{"compound": "*RhCl₃ → *RhCl₂ + *Cl on Rh(111) predosed with silicon to 9.9 atoms nm⁻²", "system": "periodic surface cell of 1.01 square nanometres", "method": "optB88-vdW//rev-vdW-DF2", "remark": "the same calculation in rev-vdW-DF2 missed its lab check on clean surfaces' barriers; the clean surface's value is doubtful", "energy of the transition state less that on the clean surface, both relative to the gas [eV]": -1.68}
{"compound": "Ge", "system": "pair made of a substitutional N dopant and a substitutional C dopant (NGe–CGe), at the measured lattice, charge -3, C1 symmetry, local vibrational mode: the 2nd highest of 5, an asymmetric Ge-C-Ge stretch", "method": "RPBE", "harmonic wavenumber (64-site cell, one k-point) [cm-1]": 582}
{"compound": "a parallel bilayer of CdCl2 on GaSe midway between AbbA BcA and AbbA CaB stacking", "system": "sites lettered from the bottom, anions in capitals, strained to a common lattice", "method": "HSE06-D3(BJ) on r²SCAN+rVV10 geometries", "remark": "not checked against measurements", "electrostatic potential step (vacuum above minus below) [mV]": 53.9}
{"compound": "*CH₃CH₂OH → *CH₂CH₂OH + *H on Ru(0001) predosed with oxygen to 9.8 atoms nm⁻²", "system": "periodic surface cell of 1.02 square nanometres", "method": "RPBE//rev-vdW-DF2", "remark": "any barrier to entering the layer is left out", "energy of the transition state relative to the gas-phase reactant [eV]": 1.09}
{"compound": "amorphous In-Ga-Zn oxide (In:Ga:Zn = 3:1:1)", "system": "O atom (of a hydroxyl; neighbours In at 2.12 Å (which has 6 O), In at 2.25 Å (5 O), In at 2.61 Å (6 O); H at 0.978 Å; 0.98 Å from the defect) at an O vacancy holding two H (charge +2; as one H on metal and a hydroxyl; the missing O was bonded to 1 In and 2 Ga; nearest metals Ga at 1.9 Å, Ga at 2.2 Å, In at 2.8 Å, In at 3.4 Å and In at 3.5 Å)", "method": "r²SCAN ΔSCF", "remark": "a learned potential made the glass; without the cell's charged background, about 0.2 eV higher per unit of positive charge", "core-level O 1s binding-energy shift (relative to its element's mean in the defect-free film) [eV]": 1.26}
{"compound": "parallel bilayer of MgI2 midway between AbC AbC and AbC BcA stacking", "system": "stacking listed bottom to top, anions in uppercase", "method": "DFT-LDA", "remark": "not checked against measurements", "energy relative to AbC AbC stacking [meV per unit cell]": 16.17, "interlayer spacing between the facing atomic planes [Å]": 3.528}
{"compound": "reaction Al(MeCp)* → Al* + (MeCp)* on Al-terminated D023-ZrAl3(110)", "method": "rev-vdW-DF2", "remark": "DFT didn't follow the whole path", "Al-C distance in the transition state (breaking bond) [Å]": 2.50, "magnitude of the transition state's imaginary frequency (rigid slab) [cm-1]": 67, "net Bader charge on the adsorbate in the transition state [e]": -0.61, "zero-point correction to the forward barrier [eV]": -0.06}
{"compound": "HCO adsorbed on Br-precovered Mo(110) with 6.2 Br atoms per nm²", "system": "periodic surface cell of 1.12 square nanometres", "method": "RPBE//rev-vdW-DF2", "remark": "the same calculation in rev-vdW-DF2 missed its lab check on clean surfaces", "formation energy (against CH4(g), H2O(g) and H2(g)) [eV]": 1.51, "change in adsorption energy from the clean surface (positive if weaker) [eV]": 0.55}
{"compound": "a free-standing (101) film of 8 cation layers cut from monoclinic (P21/c) Hf0.5Zr0.5O2", "system": "Hf and Zr in alternate planes, with 3 H2O taken up on each face per 41 Å² cell", "method": "one-shot HSE06 on r²SCAN+rVV10 orbitals and geometries", "remark": "not checked against measurements", "energy relative to the bulk monoclinic (P21/c) phase and free H2O at 0 K [meV per cation]": 16.0}
{"compound": "V_Ga near the HfO₂/GaN(0001) interface", "system": "6.1 Å inside GaN from its Ga-polar (0001) interface with HfO₂ (interface 1), bonded to 4 N", "method": "HSE", "remark": "one site in one model; a broken-symmetry spin state; this method missed its lab check", "effective correlation energy U (charge 0) [eV]": 0.68}
{"compound": "monoclinic Ga₂O₃", "system": "pair made of the Li interstitial and a substitutional Be impurity at the Ga site (Liᵢ–Be_{Ga}), most stable configuration of each charge state", "method": "HSE", "remark": "not checked against measurements", "change in formation energy at a hydrostatic volume change of -1.5% (charge 0) [meV]": 15, "change in formation energy at a hydrostatic volume change of +1.5% (charge 0) [meV]": -16, "change in formation energy at -2% biaxial strain in the (001) plane (charge 0) [meV]": -16, "change in formation energy at +2% biaxial strain in the (001) plane (charge 0) [meV]": 6, "change in formation energy at -1% strain under uniaxial stress along [100] (charge 0) [meV]": 87, "change in formation energy at +1% strain under uniaxial stress along [100] (charge 0) [meV]": -89}
{"compound": "TaN", "space_group": "#225", "system": "free-standing (100) nanofilm (thickness 0.66 nm), number of atomic layers: 3, T: 300 K, transport axis: [001]", "method": "r²SCAN", "remark": "not checked against measurements", "ballistic conductance per width (Fermi level shifted by -0.2 eV) [G₀/nm]": 11.5, "ballistic conductance per width (Fermi level shifted by -0.1 eV) [G₀/nm]": 13.2, "ballistic conductance per width (Fermi level shifted by +0.1 eV) [G₀/nm]": 13.9, "ballistic conductance per width (Fermi level shifted by +0.2 eV) [G₀/nm]": 13.0}
{"compound": "amorphous InGaZnO_x (In/Ga/Zn molar ratio 2/1/1)", "system": "In atom (bonded to 6 O; 3.44 Å from the defect) at an O vacancy holding two H (charge +2; as one H on metal and a hydroxyl; the missing O was bonded to 1 In, 2 Ga and 1 Zn; nearest metals Ga at 1.7 Å, Zn at 2.0 Å, In at 2.2 Å, Ga at 2.9 Å and In at 3.8 Å)", "method": "r²SCAN", "remark": "such values missed their lab check, which had only other elements; a learned potential made the glass", "quadrupole coupling C_Q of ¹¹⁵In [MHz]": 197, "field-gradient asymmetry η": 0.46}
{"compound": "silicon (001) (clean, 2x1 reconstruction)", "system": "band of the symmetric Sn-H stretch of SnH2 bonded to Ge (one mode per cell) at the reacting site after the step SnH4(g) → SnH3* + H* (at neighbouring atoms of two dimers in one row (bare Si and bare Ge)), slab model with a cell area of 2.4 nm²", "method": "rev-vdW-DF2", "remark": "the product may have lower forms", "mean length of the stretching bonds [Å]": 1.736}
{"compound": "amorphous InGaZnO_x (In/Ga/Zn molar ratio 5/1/6)", "system": "O atom (bonded to 2 In and 1 Zn; 2.87 Å from the defect) at an O vacancy holding one H (charge +1; as H on metal; the missing O was bonded to 2 In and 1 Ga; nearest metals Ga at 1.8 Å, In at 2.5 Å, In at 2.5 Å, Zn at 3.2 Å and In at 3.6 Å)", "method": "r²SCAN", "remark": "such values missed their lab check; a learned potential made the glass", "quadrupole coupling C_Q of ¹⁷O [MHz]": 4.64, "field-gradient asymmetry η": 0.73}
{"compound": "interstitial hydrogen near the interface between amorphous Al₂O₃ and the underlying amorphous SiO₂", "system": "distance to interface 1 = 1.5 Å, in a-Al₂O₃, CN(O) = 1 at q = +1, CN(Al) = 2 at q = -1", "method": "TASK", "remark": "one site in one model; its depth differs with its charge; the same calculation in HSE06 missed its lab check", "transition level above valence band of amorphous Al2O3 (+1/-1) [eV]": 3.13}
{"compound": "Zn₂SnO₄ (P₄₁₂₂) with Sb replacing 6.25% of the Zn atoms, i.e. 1.5×10²¹ Sb atoms per cm³", "system": "neutral dopant in a periodic supercell, site coordinated by 4 O, undoped r2SCAN lattice parameters, site symmetry 2, without SOC", "method": "TASK on r²SCAN geometries", "remark": "not checked against measurements; one dopant per cell can't show mixed charge states", "number of free electrons per dopant": 1}
{"compound": "RuH(PF₃)₄ + CH₄ abstraction channel of the gas-phase RuH₂(PF₃)₄ + CH₃ reaction", "method": "transition-state theory with Eckart tunneling on PBE0-D3(BJ)//ωB97X-D3(BJ)", "remark": "not checked against measurements; overstated, as the saddle lies below the reactants", "log10 of the rate constant in cm³ molecule⁻¹ s⁻¹ (100 °C, high-pressure limit)": -12.1, "log10 of the rate constant in cm³ molecule⁻¹ s⁻¹ (200 °C, high-pressure limit)": -12.3, "log10 of the rate constant in cm³ molecule⁻¹ s⁻¹ (300 °C, high-pressure limit)": -12.3, "log10 of the rate constant in cm³ molecule⁻¹ s⁻¹ (400 °C, high-pressure limit)": -12.3}
{"compound": "free-standing GaSe monolayer with an In adatom", "method": "HSE", "remark": "such sites, shapes and spins missed their lab check", "net spin moment (charge +1) [μB]": 0.0, "distance from the In atom to its nearest neighbour, Se (charge +1) [Å]": 3.18, "height of the In atom above the sheet's outer atomic plane (charge +1) [Å]": 2.31, "Bader charge of the In atom (charge +1) [e]": 0.73, "net spin moment (charge 0) [μB]": 1, "distance from the In atom to its nearest neighbour, Se (charge 0) [Å]": 3.14}
{"compound": "aqueous [Cu(C5H7O2)2(H2O)]", "system": "square pyramidal, doublet, ligand bound by 4 carbonyl O; ligand, in any protonation state: acetylacetonate", "method": "ωB97M-V/SMD//B3LYP-D4 with 12 explicit outer waters", "total intrinsic atomic orbital charge on the outer waters [e]": -0.16}
{"compound": "Ta₂N", "space_group": "#162", "system": "C interstitial (Cᵢ), most stable, C-for-N kick-out, C surrounded by 6 Ta, host N relaxed off lattice sites", "method": "r²SCAN", "shortest C-Ta distance [Å]": 2.15, "distance of C from the nearest ideal N site (a vacated one) [Å]": 0.02}
{"compound": "hydroxylated m-HfO₂(1̄11) with 2.3 terminal and 2.3 bridging OH per nm²", "system": "reaction O-H* + SiH2(NHtBu)2 → O-SiH2(NHtBu)* + tBuNH2 (first ligand exchange), computational cell spanning 1.31 nm^2", "method": "rev-vdW-DF2//r²SCAN+rVV10", "remark": "r2SCAN+rVV10 missed its lab check on barriers; a more strongly bound state lies off this path; the gas binds more strongly elsewhere, from where a barrier would be higher; the path ends above the lowest product, and the step's own rise may be far lower; the saddle may be that of another motion", "overall barrier (largest rise from any state to a later one, desorption included) [eV]": 0.82}
{"compound": "cubic Y₂O₃", "system": "substitutional Zn impurity at the Y site (ZnY), Y site with O coordination number 6 and average bond distance 2.28 Å, supercell moment 0 μB for charge -1, 1 μB for charge -2", "method": "r²SCAN", "remark": "it has rearranged away from the named sites; one charge is never the lowest (negative U); one charge would lose its carrier to a band; such energies were too low in their lab check", "vertical photoionization energy (electron release from charge -2) [eV]": 1.60}
{"compound": "interstitial C near the interface of nitrided SiO2 on 4H-SiC(11-20)", "system": "0.9 Å into the 4H-SiC from interface 2, bonded to 1 O at charge +2, bonded to 1 N + 3 Si at charge -2", "method": "TASK", "remark": "one site in one model; the same calculation in HSE06 missed its lab check", "effective correlation energy U (charge 0) [eV]": 1.71}
{"compound": "monoclinic ZrO₂", "space_group": "#14", "system": "pair made of a substitutional N impurity at the O site and a substitutional Al impurity at the Zr site (NO–AlZr), charge -1, spin 1/2, on the O site with 3 Zr at a mean 2.09 Å, about C1 symmetry, nucleus: O with 3 Zr at 2.04 to 2.17 Å, 2.98 Å from the atom with the most spin", "method": "DD-PBE0 on HSE06 geometries", "remark": "this charge is never the stable one", "isotropic ¹⁷O hyperfine coupling a [MHz]": -4.77, "axial ¹⁷O hyperfine coupling b (A∥ = a + 2b) [MHz]": -3.61, "quadrupole coupling eQVzz/h of ¹⁷O [MHz]": -0.57, "net spin on the atom (in its Voronoi cell) [electrons]": 0.022}
{"compound": "polar Pca21 ZrO₂ containing 12.5 Al atoms per 100 cation sites and 3.12 compensating vacancies per 100 O sites (dopants successively filling adjacent cation sheets normal to [001])", "system": "Zr₂₈Al₄O₆₂ supercell, zero stress", "method": "GGA-PBEsol", "remark": "not checked against measurements", "mean optical permittivity": 5.22}
{"compound": "bare Ir(111)", "system": "Cl atom (in Cl4Mo; bonded to Mo, and to Ir of the surface; one of 3 alike) of the adsorbed product of the step MoCl5 → MoCl4* + Cl*, coverage 0.98 per nm²", "method": "RPBE ΔSCF on r²SCAN+rVV10 geometries", "remark": "its lab check passed, but had no case like this; the product may have lower forms", "core-level Cl 2p3/2 binding energy (from the Fermi level, calibrated to one measured line) [eV]": 198.42}
{"compound": "reaction Co(acac)2* → Co(CH3C(O)CHC(CH2)O)(acac)* + H* on Si-terminated CoSi2(111) precovered with 4.7 I per nm²", "system": "1.49 nm² cell, acac: acetylacetonate", "method": "RPBE//rev-vdW-DF2", "remark": "the layer rearranges into a higher form than its reference, and a lower one may exist; the reactant is unbound in this method, so this means little", "activation barrier from the adsorbed reactant [eV]": 2.46}
{"compound": "an extra Ru atom in amorphous Y2O3", "system": "Fermi level at mid-gap", "method": "PBEsol on r²SCAN geometries", "remark": "not checked against measurements; a learned potential made the glass", "most stable charge state [e]": 2}
{"compound": "H₁₂Si₁₀₈ model of a-Si:H with 10% H", "system": "reaction Si-H + CH3OH → Si-OCH3 + H2 of one molecule with one Si-H bond, at one 1.5 Å bond picked for a low transition state, with the attacked Si bonded to H at 1.50, Si at 2.32, Si at 2.36 and Si at 2.37 Å, and the leaving H to 1 Si, in the product", "method": "r²SCAN+rVV10", "remark": "a learned potential made the glass", "Bader charge of the attacked Si [e]": 0.96, "Bader charge of the molecule's O [e]": -1.40}
{"compound": "AlH(CH₃)₂* dissociation to Al(CH₃)₂* and H* on the Al/Sc-terminated Al₃Sc(111) surface at a preadsorbed CH₃ coverage of 8.6 nm⁻²", "system": "periodic surface cell of 1.16 square nanometres", "method": "r²SCAN+rVV10//rev-vdW-DF2", "remark": "this method puts whole depositions too far uphill", "reaction energy (each species adsorbed separately) [eV]": -0.04}
{"compound": "O vacancy with added 2 H near the interface of SiO2 on Si(001) (model 2)", "system": "d_int = 0.8 Å (in Si, from interface #1)", "method": "HISS", "remark": "one site in one model; one charge is only metastable; the same calculation in HSE06 missed its lab check", "transition level above valence band of Si (+2/0) [eV]": -0.45, "transition level above valence band of Si (+1/0) [eV]": -1.31, "transition level above valence band of Si (0/-1) [eV]": 3.45, "transition level above valence band of Si (0/-2) [eV]": 2.46, "transition level above valence band of Si (-1/-2) [eV]": 1.46}